DFT results

We ran DFT-PBE on L12 AuCu3 (Pm-3m) (remark: without LO-TO splitting) and found that its highest zone-center phonon frequency is 203 cm⁻¹.
When TaK3O8 (I-42m) (ε_biax = +1.5% in the (001) plane, all other strains zero) is calculated with WC, the hole mass (harmonic mean over directions) is 3.917 m_e.
We ran DFT-PBEsol on Sn2CdMgO6 (R3) (uniaxial strain ε = +2% along [1-100]) and found that its mean transverse strain is -0.657 %.
When Ti3CrMo2N6 (P-6) is calculated with DFT-PBEsol, the net magnetic moment is 0.04 μB per atom.
When GeSi5N8 (Pm) (under biaxial strain of -3% in the (010) plane) is calculated with DFT-r2SCAN, the volume is 10.2 Å³ per atom.
When TiZr2HfO8 (C222) is calculated with SevenNet-0 (machine-learned potential), the volume is 14.0 Å³ per atom.
When SnCoAg2O4 (C2/m) ((001)-layered antiferromagnetic order) is calculated with HSE03, the largest spin moment on one atom is 2.627 μB.
When Co2GeSi2 (I4/mmm) is calculated with MACE-MPA-0 (machine-learned potential), the lowest optical phonon at the zone centre (negative if imaginary) is -123.1 cm⁻¹.